DFT results

At the r2SCAN+rVV10 level, PtGaSi (space group P4/nmm) (remark: doubtful: it includes the strain energy of another functional's geometry) shows a ΔEf of -0.57 eV atom⁻¹.
At the DFT (r2SCAN) level, As substituting for Si in Nb4SiC2P (space group P-6m2) (1 in 4) shows a density of states within about 0.4 eV of the Fermi energy of 0.301 states/eV per atom.